Simulation summary

Zr8C2N3 in C2/m, No. 12 was studied in r2SCAN, where its mean imaginary part of the interband dielectric function from 800 to 2500 nm equals 29.
Within r2SCAN, Sc4NiRh2 in R-3m, No. 166 is found to have a mean imaginary part of the interband dielectric function from 800 to 2500 nm of 31.
Y3GaC3 in Pmma, No. 51 was studied in r2SCAN, where its mean imaginary part of the interband dielectric function from 800 to 2500 nm equals 17.
Within r2SCAN, La2Ir4Ga3Al in P-4m2 is found to have a mean imaginary part of the interband dielectric function from 800 to 2500 nm of 30.
Within r2SCAN, Ti4TaRh5 in P4/mmm, No. 123 is found to have a mean imaginary part of the interband dielectric function from 800 to 2500 nm of 43.
Within r2SCAN+rVV10, Ba2SnBiSb in Pmmn, No. 59 is found to have a mean imaginary part of the interband dielectric function from 800 to 2500 nm of 18.
Within r2SCAN, MgTaIr2 in Pmmm, No. 47 is found to have a mean imaginary part of the interband dielectric function from 800 to 2500 nm of 17.
Sr2RuGa3 in P6_3/mmc, No. 194 was studied in r2SCAN, where its mean imaginary part of the interband dielectric function from 800 to 2500 nm equals 28.
AmOI in P4/nmm was studied in r2SCAN+rVV10, where its mean imaginary part of the interband dielectric function from 800 to 2500 nm equals 3.0.
Within r2SCAN, ScNi2RhB in P4/mmm, No. 123 is found to have a mean imaginary part of the interband dielectric function from 800 to 2500 nm of 22.
Within r2SCAN, CrPt2Au in P4/mmm, No. 123 is found to have a mean imaginary part of the interband dielectric function from 800 to 2500 nm of 35.
Zr6GeP2 in P-62m, No. 189 was studied in r2SCAN, where its mean imaginary part of the interband dielectric function from 800 to 2500 nm equals 36.
MgHfIn2 in P4/mmm was studied in r2SCAN, where its mean imaginary part of the interband dielectric function from 800 to 2500 nm equals 36.
Within r2SCAN, Y4InSnC2 in P-6m2, No. 187 is found to have a mean imaginary part of the interband dielectric function from 800 to 2500 nm of 15.
Sc4IrGe8 in Pmm2 was studied in r2SCAN, where its mean imaginary part of the interband dielectric function from 800 to 2500 nm equals 48.
Within r2SCAN, SrMgAl2Ge2 in P-3m1 is found to have a mean imaginary part of the interband dielectric function from 800 to 2500 nm of 21.
Ca2Ru2B2C in C2/m, No. 12 was studied in r2SCAN, where its mean imaginary part of the interband dielectric function from 800 to 2500 nm equals 18.
Within r2SCAN, NiPt3Al4 in R3 is found to have a mean imaginary part of the interband dielectric function from 800 to 2500 nm of 30.
Within r2SCAN, MgCu8In3 in R3m is found to have a mean imaginary part of the interband dielectric function from 800 to 2500 nm of 24.
BaAl2Sn2 in P4/nmm, No. 129 was studied in r2SCAN, where its mean imaginary part of the interband dielectric function from 800 to 2500 nm equals 20.
Within r2SCAN, La2Pt4CuSi3 in P-4m2, No. 115 is found to have a mean imaginary part of the interband dielectric function from 800 to 2500 nm of 31.
Within r2SCAN, Zr5Sn3N in P6_3/mcm, No. 193 is found to have a mean imaginary part of the interband dielectric function from 800 to 2500 nm of 24.
Within r2SCAN, Ca2AgSn2 in C2/m is found to have a mean imaginary part of the interband dielectric function from 800 to 2500 nm of 11.
Within r2SCAN, La2Ni3PdSb4 in P-4m2, No. 115 is found to have a mean imaginary part of the interband dielectric function from 800 to 2500 nm of 31.
TiNi2Rh in P4/mmm, No. 123 was studied in r2SCAN, where its mean imaginary part of the interband dielectric function from 800 to 2500 nm equals 29.
In15Sn4Bi in P4/mmm, No. 123 was studied in r2SCAN, where its mean imaginary part of the interband dielectric function from 800 to 2500 nm equals 59.
Within r2SCAN, SrAg3Ge in I4mm, No. 107 is found to have a mean imaginary part of the interband dielectric function from 800 to 2500 nm of 21.
Within r2SCAN, CaRu2Sb2 in I4/mmm, No. 139 is found to have a mean imaginary part of the interband dielectric function from 800 to 2500 nm of 15.
Within r2SCAN, Y2MgRu in P4/mmm, No. 123 is found to have a mean imaginary part of the interband dielectric function from 800 to 2500 nm of 28.
Within r2SCAN, La4ZnGa2 in R-3m is found to have a mean imaginary part of the interband dielectric function from 800 to 2500 nm of 38.
Cu8Au3 in C2/m, No. 12 was studied in r2SCAN, where its mean imaginary part of the interband dielectric function from 800 to 2500 nm equals 13.
ScCuAs2 in P4/nmm, No. 129 was studied in r2SCAN, where its mean imaginary part of the interband dielectric function from 800 to 2500 nm equals 21.